Calculated properties

Task: estimate the PET-MAD-S 1.6 (machine-learned potential) result for B<sub>2</sub>GaP<sub>2</sub>Sb (space group #156).
Answer: Hill shear modulus 80.13 GPa, aggregate Young's modulus Y (VRH) 192.7 GPa, stiffness matrix element C11 217.3 GPa, stiffness matrix element C12 55.66 GPa, stiffness matrix element C13 40.71 GPa and stiffness matrix element C33 264.0 GPa

Q: What does Stillinger-Weber (force field) give for Cd3ZnSe2Te2 (space group R3m)?
A: The Hill shear modulus is 24.20 GPa, the aggregate Young's modulus Y (VRH) is 62.41 GPa, the stiffness matrix element C11 is 84.06 GPa, the stiffness matrix element C12 is 33.25 GPa, the stiffness matrix element C13 is 30.82 GPa and the stiffness matrix element C33 is 87.17 GPa.

Task: estimate the HSE06 result for Au<sub>2</sub>Cu<sub>3</sub> (space group #139) (remark: doubtful: the cell is unstable against strain in DFT).
Answer: Hill shear modulus 24.87 GPa, aggregate Young's modulus Y (VRH) 70.27 GPa, stiffness matrix element C11 136.2 GPa, stiffness matrix element C12 135.2 GPa, stiffness matrix element C13 125.9 GPa and stiffness matrix element C33 166.2 GPa

Task: estimate the PBEsol result for BaMgZn (space group #129).
Answer: Hill shear modulus 8.85 GPa, aggregate Young's modulus Y (VRH) 23.19 GPa, stiffness matrix element C11 34.98 GPa, stiffness matrix element C12 20.33 GPa, stiffness matrix element C13 17.64 GPa and stiffness matrix element C33 18.59 GPa

Task: estimate the PBEsol result for AlCu<sub>2</sub>OSe<sub>3</sub>Tl (space group #1).
Answer: Hill shear modulus 19.05 GPa, aggregate Young's modulus Y (VRH) 52.31 GPa, VRH Poisson's ratio 0.373, isotropic aggregate V<sub>P</sub> 3.845 km s⁻¹, polycrystalline transverse sound velocity 1.732 km s⁻¹ and Debye temperature from elastic constants 214.3 K

Q: What does MACE-MPA-0+D3(BJ) (machine-learned potential) give for HfS<sub>6</sub>Se<sub>2</sub>TiZr<sub>2</sub> (space group #8)?
A: The Hill shear modulus is 24.25 GPa, the aggregate Young's modulus Y (VRH) is 60.50 GPa, the largest normal-mode wavenumber at the simulation cell's Brillouin-zone center is 324.4 1/cm and the VRH Poisson's ratio is 0.247.

Task: estimate the PET-MAD-S 1.6 (machine-learned potential) result for HgZn4Se3Te2 (space group R3m).
Answer: Hill shear modulus 24.06 GPa, aggregate Young's modulus Y (VRH) 62.41 GPa, stiffness matrix element C11 84.43 GPa, stiffness matrix element C12 32.86 GPa, stiffness matrix element C13 31.11 GPa and stiffness matrix element C33 103.7 GPa

Task: estimate the MACE-MPA-0 (machine-learned potential) result for CHf<sub>2</sub>N<sub>2</sub>W<sub>2</sub> (space group #44).
Answer: Hill shear modulus 116.9 GPa, aggregate Young's modulus Y (VRH) 306.7 GPa, VRH Poisson's ratio 0.311, isotropic aggregate V<sub>P</sub> 5.373 km s⁻¹, polycrystalline transverse sound velocity 2.812 km s⁻¹ and Debye temperature from elastic constants 406.0 K

Q: What does SevenNet-l3i5 (machine-learned potential) give for BrF<sub>3</sub>PdTl<sub>2</sub> (space group #38)?
A: The Hill shear modulus is 5.38 GPa, the aggregate Young's modulus Y (VRH) is 14.05 GPa, the largest normal-mode wavenumber at the simulation cell's Brillouin-zone center is 434.9 1/cm, the VRH Poisson's ratio is 0.305, the isotropic aggregate V<sub>P</sub> is 1.725 km s⁻¹ and the polycrystalline transverse sound velocity is 0.914 km s⁻¹.

Q: What does PBEsol+D3 give for BaClO (space group #12)?
A: The Hill shear modulus is 13.93 GPa, the aggregate Young's modulus Y (VRH) is 37.07 GPa and the VRH Poisson's ratio is 0.331.

Q: What does EAM (force field) give for AlMo<sub>5</sub> (space group #65)?
A: The Hill shear modulus is 91.72 GPa, the aggregate Young's modulus Y (VRH) is 237.2 GPa, the VRH Poisson's ratio is 0.293, the isotropic aggregate V<sub>P</sub> is 5.972 km s⁻¹, the polycrystalline transverse sound velocity is 3.231 km s⁻¹ and the Debye temperature from elastic constants is 426.4 K.

Task: estimate the PET-OMAD-S (machine-learned potential) result for BiScSe<sub>3</sub> (space group #11).
Answer: Hill shear modulus 15.74 GPa, aggregate Young's modulus Y (VRH) 40.64 GPa, VRH Poisson's ratio 0.291, isotropic aggregate V<sub>P</sub> 2.958 km s⁻¹, polycrystalline transverse sound velocity 1.607 km s⁻¹ and Debye temperature from elastic constants 178.5 K

Task: estimate the PET-OMat-S+D3(BJ) (machine-learned potential) result for Al<sub>2</sub>AsInP<sub>2</sub> (space group #44).
Answer: Hill shear modulus 38.17 GPa, aggregate Young's modulus Y (VRH) 97.88 GPa, VRH Poisson's ratio 0.282, Vickers hardness (empirical model) 5.764 GPa, isotropic aggregate V<sub>P</sub> 5.798 km s⁻¹ and polycrystalline transverse sound velocity 3.195 km s⁻¹

Q: What does rVV10 give for SnPb5O8 (space group P-1)?
A: The Hill shear modulus is 18.61 GPa, the aggregate Young's modulus Y (VRH) is 46.37 GPa, the largest normal-mode wavenumber at the simulation cell's Brillouin-zone center is 606.4 1/cm, the mixing energy relative to Sn<sub>3</sub>O<sub>4</sub> and Pb<sub>3</sub>O<sub>4</sub> in the P21/c structure is -88.28 meV atom⁻¹ and the VRH Poisson's ratio is 0.246.

Task: estimate the PET-OMat-S (machine-learned potential) result for Al<sub>2</sub>GeSiTa<sub>8</sub> (space group #89).
Answer: Hill shear modulus 93.79 GPa, aggregate Young's modulus Y (VRH) 241.7 GPa, largest normal-mode wavenumber at the simulation cell's Brillouin-zone center 430.2 1/cm, mixing energy relative to Ta<sub>4</sub>AlSi and Ta<sub>4</sub>AlGe in the I422 structure -4.669 meV atom⁻¹, VRH Poisson's ratio 0.288 and isotropic aggregate V<sub>P</sub> 4.907 km s⁻¹

Task: estimate the PET-OMat-S (machine-learned potential) result for Al<sub>6</sub>Ga<sub>2</sub>Ru (space group #189).
Answer: Hill shear modulus 35.51 GPa, aggregate Young's modulus Y (VRH) 93.61 GPa, stiffness matrix element C11 151.9 GPa, stiffness matrix element C12 65.43 GPa, stiffness matrix element C13 65.95 GPa and stiffness matrix element C33 95.14 GPa